Computed values

Q: What does ωB97X-D3(BJ) give for gaseous Sn(OH)2⁺ (doublet, cation of: dihydroxotin)?
A: The Hirshfeld charge on the Sn atom is 1.05 e, the Hirshfeld charge on each hydroxo ligand is -0.02 e, the Hirshfeld spin population on the Sn atom is 0.50 and the Hirshfeld spin population on each hydroxo ligand is 0.25.

Q: What does r²SCAN give for off-center N on V's site in VSi2 (P6222) (remark: another form has nearly the same energy)?
A: The relaxation volume (243-site supercell) is 4.6 Å³, the distance from the defect atom to the nearest Si atom is 1.71 Å, the displacement of the N defect atom from the center of its site is 1.32 Å and the Bader charge of the N defect atom is -2.11 e.

Q: What does ωB97M-V//ωB97X-D3(BJ) give for the gas-phase dissociative electron attachment e⁻ + GeH3(NMe2) → GeH3⁻ + NMe2 (remark: not checked against measurements)?
A: The thermochemical threshold energy at 0 K is 1.35 eV.

Task: estimate the r²SCAN+rVV10 result for a free-standing (010) film of 6 cation layers cut from monoclinic (P21/c) HfO2 (2×1 cell, bare) (remark: not checked against measurements).
Answer: polar displacement of the cations relative to the anions in the film's middle (in-plane magnitude) 0.057 Å and polar displacement of the cations relative to the anions in the film's middle (out-of-plane magnitude) 0.000 Å

Q: What does r²SCAN give for a Zn atom (bonded to 3 O; to 4 O without the defect; 2.37 Å from the defect) at an O vacancy (charge +2; the missing O was bonded to 1 Ga and 2 Zn; nearest metals Zn at 2.2 Å, Zn at 2.4 Å, Ga at 2.5 Å, Ga at 2.7 Å and Ga at 2.7 Å) in melt-quenched amorphous InGaZnO₄ (quench rate 270 K/ps) (remark: such values missed their lab check; a learned potential made the glass; includes a lasting rearrangement of the glass)?
A: The quadrupole coupling C_Q of ⁶⁷Zn is 56.9 MHz and the field-gradient asymmetry η is 0.13.

Task: estimate the r²SCAN with HSE06 band edges result for C_Y in trigonal yttrium oxyfluoride (in the growth that favours it most, with chemical potentials relative to the elements of 0 eV for C and -6.25 eV for Y) (remark: not checked against measurements).
Answer: formation energy with Fermi level at valence band top (charge +1) -0.35 eV, formation energy with Fermi level at valence band top (charge 0) 4.50 eV, formation energy with Fermi level at valence band top (charge -1) 8.41 eV, formation energy with Fermi level at valence band top (charge -2) 13.56 eV and formation energy with Fermi level in mid gap 2.97 eV

Q: What does PBEsol + a Boltzmann size-effect model give for hexagonal niobium diboride (averaged over orientations, single crystal with fully diffuse surfaces) (remark: not checked against measurements; its bulk resistivity comes from a calculation that missed its lab check)?
A: The thin-film resistivity at 295 K (5 nm thick) is 14.2 μΩ cm, the thin-film resistivity at 295 K (10 nm thick) is 11.3 μΩ cm, the thin-film resistivity at 295 K (20 nm thick) is 9.76 μΩ cm and the thin-film resistivity at 295 K (50 nm thick) is 8.89 μΩ cm.

Q: What does r²SCAN+rVV10//rev-vdW-DF2 give for the reaction dmpd* → CH3C(CH2)CC(CH2)CH3* + H* on Ru(10-11) (dmpd: 2,4-dimethylpentadienyl) (remark: the same calculation in rev-vdW-DF2 missed its lab check)?
A: The activation barrier from the adsorbed reactant is 0.31 eV.

Q: What does ωB97X-D3(BJ) give for gaseous AlH2(tBu) (name: (tert-butyl)dihydridoaluminium)?
A: The zero-point energy is 3.650 eV.

Task: estimate the optB88-vdW//rev-vdW-DF2 result for AlHI* → AlI* + H* on Al/Rh-terminated RhAl(110) (remark: this method puts whole depositions too far uphill; a bond is so stretched that an adsorbate may be little more than its pieces).
Answer: reaction energy (each species adsorbed separately) -0.14 eV

Q: What does r²SCAN give for a Zn atom (neighbours O at 1.91, 1.92, 1.95 and 1.98 Å; nearest metal Zn at 2.81 Å; 2.4 Å from the defect) at interstitial H (charge +1; as a hydroxyl; nearest metals Zn at 2.4 Å, In at 2.5 Å, Ga at 2.5 Å, Ga at 2.5 Å and Zn at 2.6 Å) in amorphous In-Ga-Zn oxide (In:Ga:Zn = 2:1:2) (remark: such values missed their lab check; a learned potential made the glass)?
A: The quadrupole coupling C_Q of ⁶⁷Zn is 16.9 MHz and the field-gradient asymmetry η is 0.87.

Task: estimate the r²SCAN with HSE06 band edges result for Agᵢ in germanium (Ge) (with the pure elements as reservoirs) (remark: an unsure finite-size correction; a lower state may be missing; not checked against measurements).
Answer: formation energy with Fermi level in mid gap 2.44 eV and most stable charge with Fermi level in mid gap 1 e

Task: estimate the optB88-vdW//rev-vdW-DF2 result for the reaction TiCl* → Ti* + Cl* on N/Ti-terminated TiN(100) (remark: this method puts whole depositions too far uphill).
Answer: reaction energy (each species adsorbed separately) 1.01 eV

Task: estimate the harmonic transition-state theory on r²SCAN+rVV10//rev-vdW-DF2 result for the elementary step SiHN(C(CH₃)(NCH(CH₃)₂))(CH(CH₃)₂)* → SiN(C(CH₃)(NCH(CH₃)₂))(CH(CH₃)₂)* + H* over NiSi₂(111) with Si termination (remark: the same calculation in rev-vdW-DF2 missed its lab check on barriers).
Answer: log10 of the forward rate constant in s⁻¹ (200 °C) 8.9, log10 of the forward rate constant in s⁻¹ (300 °C) 9.6, log10 of the forward rate constant in s⁻¹ (400 °C) 10.0 and log10 of the backward rate constant in s⁻¹ (300 °C, per site at unit coverages) 8.1

Q: What does rev-vdW-DF2 give for CH₂CH(C)O* + O* -> CHCH(C)O* + OH* on Rh (211)?
A: The C-H distance in the transition state (breaking bond) is 1.37 Å, the H-O distance in the transition state (forming bond) is 1.36 Å, the magnitude of the transition state's imaginary frequency (rigid slab) is 1508 cm-1, the net Bader charge on the adsorbate in the transition state is -1.43 e and the zero-point correction to the forward barrier is -0.21 eV.

Q: What does RPBE on rescaled r²SCAN geometries give for Arᵢ in cubic molybdenum (Mo) (Im3̄m, No. 229) (most stable site, Ar next to 4 Mo, Ar taken from Ar gas) (remark: not checked against measurements)?
A: The solution energy (without zero-point energy) is 12.87 eV and the solution energy (with zero-point energy from r2SCAN) is 12.94 eV.

Q: What does LAK on r²SCAN geometries give for an O atom (of a hydroxyl; neighbours In at 2.19 Å (which has 6 O), In at 2.20 Å (6 O); H at 0.983 Å; 0.98 Å from the defect) at interstitial H (charge +1; as a hydroxyl; nearest metals In at 2.4 Å, In at 2.8 Å, In at 2.8 Å, In at 2.9 Å and Ga at 3.0 Å) in a-In–Ga–Zn–O with cation ratio In:Ga:Zn = 4:1:1 (remark: such values missed their lab check; a learned potential made the glass; the sign means little, as η is near 1)?
A: The quadrupole coupling C_Q of ¹⁷O is -4.79 MHz and the field-gradient asymmetry η is 0.91.

Q: What does r²SCAN+rVV10 give for the reaction [C4H10O3P]* + Mo(cht)(CO)3 → [C4H10O3P]Mo(cht)(CO)2* + CO (Mo(cht)(CO)3 = tricarbonyl(cycloheptatriene)molybdenum) at a full inhibitor layer of butylphosphonic acid (bound by BuPO3H2 + OH* → PC4H10O3* + H2O; 3.4 per nm²), less one molecule per cell, on a-SiO₂ with a surface OH coverage of 4.1 per nm² (1.45 nm² cell) (remark: an unconfirmed saddle; one patch of a glass that a learned potential made; the slab has a lower form)?
A: The Bader charge of the reacting O atom at the transition state is -1.53 e, the Bader charge of the reacting Mo atom at the transition state is 1.48 e and the Bader charge of the reacting C atom at the transition state is 1.08 e.

Task: estimate the LAK + Boltzmann transport with a constant mean free path result for monoclinic Zr₂Ni₇ (C2/m, No. 12) (r2SCAN structure, axes a < c < b) (remark: the same calculation in r2SCAN missed its lab check).
Answer: ordinary weak-field Hall coefficient at 295 K (negative if electron-like) (averaged over directions) 1.16 ×10⁻¹⁰ m³/C

Q: What does ωB97X-D3(BJ) give for gaseous HfCl2(NEt2)⁻ (singlet, anion of: dichloro(diethylamido)hafnium)?
A: The zero-point energy is 3.814 eV.

Q: What does rev-vdW-DF2//r²SCAN+rVV10 give for the reaction 1/2 H2(g) → H(surface) on restructured bare (010) surface of β-Ga₂O₃ following adsorption of 2.9 hydrogen atoms per square nanometer (1.37 nm² cell) (remark: not checked against measurements; a rebuilt layer, which a real surface needn't reach)?
A: The mean reaction energy (from zero up to this coverage) is -0.63 eV.

Task: estimate the r²SCAN-D4//PBE0-D3(BJ) result for the gas-phase reaction BiI3 + NH3 → BiI2(NH2) + HI (remark: not checked against measurements).
Answer: reaction enthalpy at 298 K 118.1 kJ/mol

Q: What does DFT-LDA give for perovskite SrTiO3 with 7 Hf for Ti in 8 formula units (one quasi-random cell, stress-free) (remark: not checked against measurements)?
A: The energy relative to 0.125 perovskite SrTiO3 + 0.875 perovskite SrHfO3 is 40.4 meV per formula unit.

Task: estimate the HISS result for Au_Si-Hᵢ in silicon (Si) (net spin 1 μB at charge +1 and 2 μB at charge 0) (remark: the spin is unsure; such values missed their lab check).
Answer: emission width at 0 K (electron capture at charge +1) 0.12 eV and emission width at 0 K (hole capture at charge 0) 0.11 eV